Computed values

| crystal | space group | method | result |
|---|---|---|---|
| 6H-perovskite Ba$_{3}$MgO$_{9}$Ru$_{2}$ | - | r2SCAN | distance to the next valence band of its spin 0.00 eV |
| BaLaAu4 | I-4m2 | r2SCAN | unscreened plasma energy of free electrons 3.41 eV; least unscreened plasma energy over polarisations 3.20 eV; lowest plasmon 7.95 eV; plasmonic quality −ε1/ε2 at 633 nm 0.13; sunlight absorbed by an opaque piece 46 %; daylight through a 10 nm film 34 % |
| K2CeCoO4 | I-4 | r2SCAN+U | formation energy -2.20 eV/atom |
| Cl$_{8}$Cs$_{2}$Th | C2/m | HSE06 | calculated least direct gap 4.40 eV; calculated band gap with spin-orbit coupling 4.39 eV; calculated least direct gap with spin-orbit coupling 4.39 eV |